NbVC (No. 156)
functional: r2SCAN
interband part of Im ε(ω) at a photon energy of 3 eV: 21
interband part of Im ε(ω) at a photon energy of 5 eV: 10

Li2BaCd2Ge2 (No. 166)
functional: r2SCAN
interband part of Im ε(ω) at a photon energy of 3 eV: 12
interband part of Im ε(ω) at a photon energy of 5 eV: 6.5

CaCoZn2Ga (No. 123)
functional: r2SCAN
interband part of Im ε(ω) at a photon energy of 3 eV: 18
interband part of Im ε(ω) at a photon energy of 5 eV: 6.6

Ba2AgAu4Si3 (No. 115)
functional: r2SCAN
interband part of Im ε(ω) at a photon energy of 3 eV: 8.1
interband part of Im ε(ω) at a photon energy of 5 eV: 6.0